Compound	Space group	Functional	Result
Fe<sub>3</sub>Ni<sub>2</sub>Pd<sub>3</sub>	Pmmm	r2SCAN meta-GGA	partial DOS of Fe 3d states at E<sub>F</sub> per eV and Fe atom 0.58; partial DOS of Ni 3d states at E<sub>F</sub> per eV and Ni atom 0.49; partial DOS of Pd 4d states at E<sub>F</sub> per eV and Pd atom 0.22
LaMgPd<sub>6</sub>	P4/mmm	r2SCAN meta-GGA	mean atoms-in-molecules (AIM) basin volume for La 17.8 Å3; mean atoms-in-molecules (AIM) basin volume for Mg 5.5 Å3; mean atoms-in-molecules (AIM) basin volume for Pd 18.7 Å3
K<sub>2</sub>MgPt<sub>2</sub>O<sub>6</sub>	C2/m	r²SCAN shifted to the HSE06 gap	long-wavelength limit of the optical refractive index n<sub>∞</sub> 2.08; ε<sub>inf</sub> 4.34; refractive index at 589 nm 2.15; long-wavelength birefringence 0.248; birefringence value (Δn) at λ = 589 nm 0.287; V-number 21
CsH<sub>6</sub>I<sub>3</sub>	P-1	r²SCAN+rVV10	energy above the hull (EAH) 42 meV atom⁻¹; energy of cohesion 2.26 eV atom⁻¹; density ρ 3.24 g/cc; spin-orbit-corrected formation energy per atom -0.335 eV atom⁻¹
YCu<sub>2</sub>GaAl	P4/nmm	r2SCAN meta-GGA	bare conduction-electron plasma energy E<sub>p</sub> 5.99 eV; position of the lowest plasmon resonance 14.26 eV; plasmonic FOM (−Re ε/Im ε) at 633 nm 1.0; solar absorptance at zero transmittance 34 %; visible light transmittance of a 10 nm film 45 %; width of the energy range where the principal components of Re ε differ in sign 0.00 eV
FeRhIrAl	F-43m	r2SCAN meta-GGA	11 component of the elastic stiffness tensor in Voigt notation 284 GPa; 12 component of the elastic stiffness tensor in Voigt notation 202 GPa; 44 component of the elastic stiffness tensor in Voigt notation 141 GPa
C<sub>13</sub>H<sub>10</sub>I<sub>2</sub>N<sub>2</sub>O	C2/c	r²SCAN+rVV10	valence-band separation E<sub>v1</sub> − E<sub>v2</sub> 0.00 eV
ScSe<sub>2</sub>	P-1	r²SCAN+rVV10	m*<sub>DOS</sub>,h 0.97 m₀; N<sub>v</sub> at room temperature 2.4e+19 cm⁻³; valence-band separation E<sub>v1</sub> − E<sub>v2</sub> 0.39 eV